Computed values

Within rev-vdW-DF2, adsorbed IrH(PF$_{3}$)$_{4}$ on Ir(111) with preadsorbed O at 5.0 atoms/nm² (supercell area of 1.61 nm²) is found to have a largest Ir-P bond length inside the adsorbate of 2.25 angstrom, a largest F-P bond length inside the adsorbate of 1.58 angstrom and a d(Ir–H) in the adsorbate of 1.65 angstrom.
the gas-phase formation of VO(SiH$_{3}$)Cl$_{2}$ and HCl from VOCl$_{3}$ and SiH$_{4}$ by silylation was studied in CCSD(T)//ωB97X-D3(BJ) (remark: not checked against measurements; its basis overbinds saddles with such heavy atoms, so the barrier is probably too low), where its activation enthalpy at 298 K relative to the separated reactants on the singlet surface equals 153.3 kJ mol⁻¹.
Within r2SCAN+rVV10, the reaction Ru(tmm)(CO)3 → Ru(tmm)(CO)2* + CO* (Ru(tmm)(CO)3 = tricarbonyl(trimethylenemethane)ruthenium) at a full inhibitor layer of butanal (bound by butanal → C4H7O* + ½ H2; 4.0 per nm²), less one molecule per cell, on bare W(110) (1.48 nm² cell) (remark: the inhibitors move aside, over an unknown barrier) is found to have a Ru–C distance of the forming or breaking bond in the activated complex of 1.95 angstrom, a Ru–W distance of the forming or breaking bond in the activated complex of 2.65 angstrom and a C–W distance of the forming or breaking bond in the activated complex of 2.47 angstrom.
Within r2SCAN+rVV10, one NO molecule in SiO$_{2}$ in non-crystalline form (TS geometry at one supercell's bottleneck, ringed by 8 Si and 8 O atoms and centred 2.04 Å from the nearest atom of the empty host, with a closest N–O contact of 2.47 Å) (remark: a learned potential made the glass; the search can miss sites where the gas takes an electron or reacts) is found to have a q$_{Bader}$(molecule) of -0.04 e, an on-molecule spin as a fraction of the free-molecule spin (S/S$_{free}$) of 0.97, a molecular bond length of 1.168 angstrom, a max. glass-atom displacement of 0.61 angstrom and a glass strain energy of 0.42 eV.
The reaction InCp → In* + C5H5* (InCp = (cyclopentadienyl)indium) on bare TiN(100) (1.16 nm² cell, gas at 10 Pa) was studied in transition-state theory on optB88-vdW//r2SCAN+rVV10 (remark: r2SCAN+rVV10 missed its lab check on sticking probabilities; a lower path may exist; its electronic state is in doubt), where its Arrhenius activation energy of the surface reaction starting from the adsorbed state at 250 °C equals 0.39 eV, its base-10 logarithm of the unimolecular rate constant from the adsorbed state in s⁻¹ at 250 °C equals 8.6 and its log₁₀ of the forward reaction rate per surface site (s⁻¹) at 250 °C, back reaction ignored equals 3.4.
Within r2SCAN+rVV10, free-standing pristine graphene is found to have an in-plane lattice constant of 2.456 Å.
Interstitial F in bixbyite In2O3 (Ia-3) (charge 0, spin 1/2, about C1 symmetry, nucleus: In with 6 O at 2.11 to 2.24 Å, 4.64 Å from the atom with the most spin) was studied in DD-PBE0 on HSE06 geometries, where its indium-115 quadrupole coupling constant eQV_zz/h equals 113 MHz and its integrated spin magnetization in the atom's Voronoi volume equals 0.000 electrons.
the gas-phase reaction Ir(hfac)3 → Ir(hfac)2 + hfac (hfac: hexafluoroacetylacetonato) was studied in a collision-limit estimate on ωB97M(2)//PBE0-D3(BJ) (remark: not checked against measurements), where its log10(k∞,max/s⁻¹) at 200 °C equals -16.7, its log10(k∞,max/s⁻¹) at 300 °C equals -9.9 and its log10(k∞,max/s⁻¹) at 400 °C equals -5.1.
Within PBE0-D3(BJ)/SMD//B3LYP-D4, the aqueous cleavage of the In-N bond of [In(OH)3-NH2]⁻ (a cluster model of InN in an alkali) by HF2⁻ (3 further explicit waters, etchant at 1 mol/L, a path on which the metal first binds the new group) (remark: this method missed its lab check; the change with temperature is unreliable; continuum solvation is poor at so high a charge; the metal has fewer neighbors than in many solids, so may react far more easily than its film; the metal may hold too few waters; ωB97M-V's barriers on metals are below measured ones) is found to have a log10(k$_{Eyring}$/s⁻¹) per bond at 80 °C with 1 mol/L etchant of 8.7.
The reaction GeH4(g) + Cl* → H* + GeH3Cl(g) (exchange with a surface group; the two bonds swap partners) at a surface Si atom on strained Si(001)-2x1:Cl (−3.0% in-plane, negative for compression) (2.22 nm² supercell) was studied in r2SCAN+rVV10 (remark: not checked against measurements), where its forward reaction barrier from the adsorbed state equals 1.77 eV, its transition-state energy relative to the separated reactants equals 1.63 eV and its E$_{a}$,rev (from adsorbed products) equals 1.16 eV.
Within PBEsol ΔSCF on r2SCAN+rVV10 geometries, a Cl atom (in Cl2Hf; bonded to Hf) of reacted HfCl4 (split into Cl2Hf (on N and Si) and 2 × Cl (on Si)) on beta-Si$_{3}$N$_{4}$ (10$\bar{1}$0) (clean surface) (0.76 nm⁻² coverage) (remark: its lab check passed, but had no case like this; other products may be lower) is found to have an E$_{B}$(Cl 2p3/2) (adsorbate-free surface E$_{vac}$ = 0, calibrated to one experimental line) of 205.07 eV.
an interstitial N2 molecule in amorphous In-Ga-Zn oxide (In:Ga:Zn = 4:2:3) (charge 0, as an N2 molecule, with N bonded to In at 2.48 Å, and N bonded to no metal) was studied in DFT-r2SCAN (remark: a learned potential made the glass), where its internuclear separation of the bonded N–N pair equals 1.095 angstrom, its maximum harmonic wavenumber ν̃_max of the defect atoms, host held fixed equals 2374 cm-1 and its average net Bader charge on that N equals -0.06 e.
The etch step XeF2(g) → F (on 3 Nb) + XeF (on 3 Nb) (XeF2 breaking its Xe-F bond) on clean Nb(110) (1.23 nm² supercell) was studied in r2SCAN+rVV10 (remark: not checked against measurements), where its energy of the product relative to the separated reactants equals -4.80 eV.
Within HSE06 (relaxed in HSE06), chlorine substituting for oxygen in amorphous indium gallium zinc oxide (In:Ga:Zn = 1:2:1) (where the host O atom was bonded to Ga at 1.95 and 1.98 Å, to Zn at 2.03 Å and to In at 2.16 Å) (remark: a learned potential made the glass; not checked against measurements; one site in one model) is found to have a (1+/1−) CTL below the CBM of -0.48 eV.
Within transition-state theory on rev-vdW-DF2//r2SCAN+rVV10, (ethylcyclopentadienyl)(pyrrolyl)ruthenium adsorbed on AlN(0001), with NH2 on three in four of the top Al atoms and NH3 on the rest (1.00 nm² cell, gas at 10 Pa) (remark: not checked against measurements; the polar slab has an unscreened field) is found to have a log₁₀ of the equilibrium fractional surface coverage of the undissociated molecule at 250 °C, reactions excluded of -7.8.
Within DFT-HSE06, polar orthorhombic (Pca2_1) ZrO$_{2}$, Y on 12.5% of cation sites, Ti on 6.25% of cation sites, compensating O vacancies on 3.12% of O sites (cell and ions relaxed to zero stress, single Zr$_{26}$Y$_{4}$Ti$_{2}$O$_{62}$ SQS cell) (remark: not checked against measurements; the polar phase is strongly distorted) is found to have a computed band gap (counting any defect levels) of 4.67 eV.